Calculated properties

At the PBEsol level, YMoO₄ (I4₁/amd, #141) shows an average DOS within approximately ±0.4 eV of the Fermi level of 0.519 states/eV per atom, a DOS spin polarization near EF of 59.93 %, a Γ-point frequency of the computational cell's topmost phonon branch of 867.7 cm^-1 and a largest on-site spin moment of 0.425 μB.
According to HSE06, neutral antisite Si on the Au sublattice in LaYAuSi₃ (Fmmm, #69) (supercell of 24 atoms) has an average DOS within approximately ±0.4 eV of the Fermi level of 0.275 states/eV per atom.
According to r2SCAN, Rh2Au3Zn4 (P-3m1) has an average DOS within approximately ±0.4 eV of the Fermi level of 0.253 states/eV per atom.
According to WC, a substitutional Ru impurity in Al (I4/mmm, #139) (6.25% Ru-doped) has an average DOS within approximately ±0.4 eV of the Fermi level of 0.431 states/eV per atom.
According to PBEsol, a Zn-on-Co substitution in Heusler TaCo₂Al (substitution level 1/16) has an average DOS within approximately ±0.4 eV of the Fermi level of 0.527 states/eV per atom, a DOS spin polarization near EF of -8.96 %, a net μ_spin per cell of 14.54 μB and a largest on-site spin moment of 1.047 μB.
At the HSE06 level, a neutral missing Si atom (site 3 of 4) in Si₇C₃ (I4̄m2, #119) (supercell of 50 atoms) shows an average DOS within approximately ±0.4 eV of the Fermi level of 0.029 states/eV per atom.
According to WC, a neutral missing Ge atom in ordered Ti₂Ge₀.₅Si₀.₅ (P4/mcc, #124) (supercell of 24 atoms) has an average DOS within approximately ±0.4 eV of the Fermi level of 0.823 states/eV per atom.
According to PBEsol, a Pt-on-Pd substitution (site 2 of 4) in HfPd₉Zn₂ (P4/mmm, #123) (substitution level 1/36) has an average DOS within approximately ±0.4 eV of the Fermi level of 0.802 states/eV per atom.
At the PBEsol level, FeRh₄ (I4/mmm, #139) (remark: not the ground state) shows an average DOS within approximately ±0.4 eV of the Fermi level of 1.327 states/eV per atom, a DOS spin polarization near EF of 3.47 % and a largest on-site spin moment of 2.452 μB.
At the r2SCAN level, LaZnAl (Pnma, #62) shows an average DOS within approximately ±0.4 eV of the Fermi level of 0.487 states/eV per atom.
According to AM05, a S-on-N substitution in Ba₆PdN (R3̄, #148) (substitution level 1/4) has an average DOS within approximately ±0.4 eV of the Fermi level of 0.854 states/eV per atom.
At the GFN1-xTB (tight binding) level, Ag substituting for Ca in CaTi2O4 (Cmcm) (1 in 6) shows an average DOS within approximately ±0.4 eV of the Fermi level of 0.898 states/eV per atom.
At the r2SCAN level, LaY₂Cu₂Al₇ (C2/m, #12) shows an average DOS within approximately ±0.4 eV of the Fermi level of 0.377 states/eV per atom.
According to PBEsol, Ti2Rh3Cu (P-3m1) has an average DOS within approximately ±0.4 eV of the Fermi level of 0.431 states/eV per atom, an arithmetic mean of the Voigt and Reuss shear moduli of 68.10 GPa, an aggregate Young's modulus Y (VRH) of 185.1 GPa, a single-crystal elastic constant C11 of 337.4 GPa, a single-crystal elastic constant C12 of 178.2 GPa and a single-crystal elastic constant C13 of 146.8 GPa.
According to HSEsol+SOC, a neutral Ir vacancy in IrCuAl2 (Cmme) (32-atom cell) has an average DOS within approximately ±0.4 eV of the Fermi level of 0.158 states/eV per atom.
According to HSE06, Nb₆Fe₇ (R3̄m, #166) has an average DOS within approximately ±0.4 eV of the Fermi level of 0.550 states/eV per atom, a DOS spin polarization near EF of 39.57 % and a largest on-site spin moment of 3.098 μB.